InGa2Al2As5 in Imm2, Fe substituting for Ga (site 2 of 2), 1 in 6 by revTPSS (remark: doubtful: the moment doesn't fit the electron count, so bands are partly filled on this k-mesh) => net μ_spin per cell 4.875 μB, largest on-site spin moment 3.390 μB
PtAg in No. 123 by rSCAN => cell volume per atom 16.2 Å³/atom
MgCuO2 in I41/amd, (001) surface, 6.8 Å film by LDA => near-Fermi-level density of states (DOS, window half-width ≈ 0.2 eV) 0.365 states/eV per atom
ordered Rb0.5Na0.5Cl0.5I0.5 in No. 99, (110) facet, 6.5 Å film by HSE06@PBE => computed min. direct gap 4.988 eV
MnBr2, 2D sheet by LDA (VWN) => largest on-site spin moment 4.405 μB
SeS5 in P1 by MACE-MPA-0+D3(BJ) (machine-learned potential) (remark: doubtful: it relaxed to a cell whose proportions differ from the given one's by over 8%) => Debye temperature derived from elastic moduli 144.6 K
ordered In0.25Ga0.75Se in No. 11, 2D sheet, 1 layer by HSE06@PBE (remark: doubtful) => electron affinity χ 3.65 eV
GeSb2Se4 in R3m by rev-vdW-DF2 (remark: doubtful: the gap is so narrow that the bands may be inverted) => electron effective mass m* 0.15 m0
Cu2SeBr in No. 160, (11-20) facet, 5.8 Å film by PBE+D3 => near-Fermi-level density of states (DOS, window half-width ≈ 0.2 eV) 1.022 states/eV per atom
TiHfCuSb3 in No. 25 by LDA => near-Fermi-level density of states (DOS, window half-width ≈ 0.4 eV) 0.616 states/eV per atom
HfTiGeSi3 in C2, (100) surface, 4.3 Å film by PBEsol => surface energy 1.65 J m-2
FeB-type TiSi in No. 62, (100) facet, 9.8 Å film by PBE => mean NN distance 2.465 Å, z_max − z_min of the slab's atomic positions 8.174 Å, minimum atomic pair distance r_min 2.387 Å